Simulation summary

| Formula | Symmetry | Method | Energy relative to the CuPt-type phase [meV/atom] |
|---|---|---|---|
| AgPd | Fd-3m, no. 227 | EAM (force field) | 0.340 |